PBEsol run on carbon (C) (Fd-3m, cubic), N at a substitutional site (NC), charge +1 finished: diagonal element of the isotropic on-site force-constant matrix of N = 37.4 eV/Å²
PBEsol run on gallium monoarsenide (GaAs), N-for-As substitution (NAs), neutral finished: diagonal element of the isotropic on-site force-constant matrix of N = 10.9 eV/Å²
PBEsol run on alpha-aluminum(III) oxide (R-3c, rhombohedral), N-for-O substitution (NO), neutral, 1 unpaired electron finished: minimum principal value of the onsite force-constant tensor Φ_ii of the nitrogen atom = 9.6 eV/Å², on-site force constant of N along the intermediate principal axis = 18.1 eV/Å², largest eigenvalue of the on-site force-constant matrix of N = 24.5 eV/Å²
r2SCAN run on diamond cubic Si (Fd-3m), N on Si's site, neutral, 1 unpaired electron, N relaxed off the site finished: minimum principal value of the onsite force-constant tensor Φ_ii of the nitrogen atom = 5.2 eV/Å², on-site force constant of N along the intermediate principal axis = 18.4 eV/Å², largest eigenvalue of the on-site force-constant matrix of N = 18.4 eV/Å²
HSE06 run on zincblende boron nitride finished: diagonal element of the isotropic on-site force-constant matrix of N = 40.2 eV/Å²
r2SCAN run on cubic boron monoarsenide, N-for-As substitution (NAs), charge -1, 1 unpaired electron, N relaxed off the site finished: minimum principal value of the onsite force-constant tensor Φ_ii of the nitrogen atom = 9.6 eV/Å², on-site force constant of N along the intermediate principal axis = 25.5 eV/Å², largest eigenvalue of the on-site force-constant matrix of N = 25.5 eV/Å²
HSE06 run on tetragonal germanium(IV) oxide, N-for-O substitution (NO), neutral, 1 unpaired electron finished: minimum principal value of the onsite force-constant tensor Φ_ii of the nitrogen atom = 9.8 eV/Å², on-site force constant of N along the intermediate principal axis = 23.1 eV/Å², largest eigenvalue of the on-site force-constant matrix of N = 33.4 eV/Å²
HSE06 run on germanium (Ge), N at a substitutional site (NGe), charge -1 (remark: from a small supercell, whose images affect the defect strongly; the force constants are rough) finished: diagonal element of the isotropic on-site force-constant matrix of N = 6.7 eV/Å²
PBEsol run on beta-trisilicon tetranitride (P63/m, hexagonal), 2c (on the threefold axis) N site finished: minimum principal value of the onsite force-constant tensor Φ_ii of the nitrogen atom = 9.2 eV/Å², on-site force constant of N along the intermediate principal axis = 37.8 eV/Å², largest eigenvalue of the on-site force-constant matrix of N = 37.8 eV/Å²
PBEsol run on 4H-carborundum, N interstitial (N(i)), 4H polytype, neutral, 1 unpaired electron (remark: from a small supercell, whose images affect the defect strongly) finished: minimum principal value of the onsite force-constant tensor Φ_ii of the nitrogen atom = 4.3 eV/Å², on-site force constant of N along the intermediate principal axis = 42.1 eV/Å², largest eigenvalue of the on-site force-constant matrix of N = 50.3 eV/Å²
HSE06 run on rutile tin(IV) oxide, N-for-O substitution (NO), charge -1 finished: minimum principal value of the onsite force-constant tensor Φ_ii of the nitrogen atom = 3.9 eV/Å², on-site force constant of N along the intermediate principal axis = 25.0 eV/Å², largest eigenvalue of the on-site force-constant matrix of N = 36.8 eV/Å²
HSE06 run on magnesium monoxide (MgO), N interstitial (N(i)), charge -1 finished: minimum principal value of the onsite force-constant tensor Φ_ii of the nitrogen atom = 14.2 eV/Å², on-site force constant of N along the intermediate principal axis = 22.2 eV/Å², largest eigenvalue of the on-site force-constant matrix of N = 39.8 eV/Å²